DFT results

[DD-PBE0 on HSE06 geometries] corundum (aluminium oxide), vacancy–Hf defect pair (V(Al)–Hf(Al)), charge -3, spin 1/2, about C1 symmetry, nucleus: Al with 6 O at 1.81 to 2.00 Å, 3.42 Å from the atom with the most spin (remark: the isotropic part lacks core polarization): isotropic hyperfine parameter a for ²⁷Al = 19.4 MHz, ²⁷Al anisotropic hyperfine constant b (A∥ = a + 2b) = 0.86 MHz
[HSE06 hybrid DFT] 2H-aluminium nitride, Ti–Ge defect pair (Ti(Al)–Ge(Al)), charge -1, spin 1/2, about Cs symmetry, nucleus: Al with 4 N at 1.88 to 1.90 Å, 3.05 Å from the atom with the most spin, mean of 2 alike (remark: the isotropic part lacks core polarization): isotropic hyperfine parameter a for ²⁷Al = 10.7 MHz, ²⁷Al anisotropic hyperfine constant b (A∥ = a + 2b) = -0.42 MHz